Computed values

At the DFT (PBEsol) level, HgMg₃O₄ in P4̄3m, #215 (remark: doubtful) shows an εs of 8.7.

According to MS0, PS₃Tl₃ in R3m, #160 has an atomic volume of 27.2 Å3/atom.

According to optB88-vdW, AlCdSbSe in R3m, #160 has an elastic stiffness c13 of 27.62 GPa, an elastic stiffness c33 of 90.10 GPa, an elastic stiffness c44 of 18.22 GPa, a Poisson's ratio νH in the Hill approximation of 0.300, a longitudinal acoustic velocity (polycrystalline average) of 3.997 km s⁻¹ and a transverse sound velocity vt of the polycrystalline aggregate of 2.138 km s⁻¹.

According to rVV10, C₂N₂Na₂OS in Pm, #6 has a calculated minimum direct band gap of 3.807 eV.

According to PBEsol+D3(BJ), dipotassium monoxide in P4₂/mnm, #136 has a calculated bandgap of 0.73 eV.

At the rVV10 level, AlSc2Hf in P4/mmm shows an atomic volume of 21.3 Å3/atom.

At the DD-r2SCANH level, C₃Ge₂Ti in P6₃mc, #186 shows a calculated minimum direct band gap of 2.422 eV.

According to HSE06+BSE, AsF₅Fr₂O in I4mm, #107 has an EB of the lowest-lying direct exciton of 2.843 eV and a lowest optically allowed excitonic transition energy of 2.391 eV.

According to PET-OMAD-S (machine-learned potential), C₂NbTa₂V in Pm, #6 (remark: without LO-TO splitting) has an ω_max(Γ) of 707 cm-1.

At the PET-MAD-S 1.6 (machine-learned potential) level, Al₂CdN₈P₂Zn₃ in P1, #1 shows an atomic volume of 10.8 Å3/atom.

At the r2SCAN+SOC level, AgGaSrZn₂ in Imm2, #44 shows an atomic volume of 21.0 Å3/atom.

At the r2SCAN meta-GGA level, AlIrRuTi in F4̄3m, #216 shows a CBM effective mass of 0.43 mₑ.

According to rev-vdW-DF2, Ir₁₀MnRe in C2/m, #12 (remark: doubtful: it includes the strain energy of another functional's geometry) has a ΔHf of -0.11 eV/atom.

At the DFT (PBEsol) level, rock-salt burnt lime in Fm3̄m, #225 ((111) biaxial strain, ε∥ = -3%, ε⊥ = 0) shows a strain energy Es of 24.14 meV atom⁻¹ and a mean in-plane normal stress in the tension-positive convention of -9.669 GPa.

According to DFT (PBEsol), B₂CaS₄ in Cccm, #66 has an atomic volume of 17.4 Å3/atom.

At the DFT (PBEsol) level, Ag₂AlCu in Pmmm, #47 shows a ΔHf of -0.03 eV/atom.

According to HSE06 hybrid DFT, TaZr2TiN4 in Pmm2 has a ΔHf of -1.60 eV/atom.

At the r2SCAN+D3(BJ) level, Hf₂Mg₂O₇Sr in I4/mmm, #139 shows a hole eff. mass (directional harmonic avg.) of 1.664 mₑ.

According to OFR2, Ga4Sn2TeS in I-4 has an atomic volume of 26.6 Å3/atom.

According to r2SCAN meta-GGA, Ni₂PtSi₄ in R3̄m, #166 has an atomic volume of 13.6 Å3/atom.

At the HSE06 hybrid DFT level, RaS₂ in C2/c, #15 (under biaxial strain of +0.8% in the (001) plane) shows a longest S–neighbour distance in the first coordination sphere of 2.107 Å and a strain component in the direction normal to (001) of -0.750 %.

According to DFT (PBEsol), Ba₂CaSrTe₄ in I4/mmm, #139 has an εs of 15.7.

According to HSE06 hybrid DFT, Y2CoZnC in P4/mmm has a density of electronic states g(E) within roughly 0.2 eV on either side of the Fermi level of 0.444 states/eV per atom.

At the HSE03 level, GeIn₂S in R3̄m, #166 (remark: without LO-TO splitting) shows an ω_max(Γ) of 156 cm-1.